compound & symmetry & theory & E$_{form}$ [eV per atom] \\
\hline
CaBe$_2$N$_2$ & I4/mmm & DFT-r2SCAN & -1.2 \\
Ca$_3$Ga$_2$P$_4$ & Pnnm & DFT-r2SCAN & -1.1 \\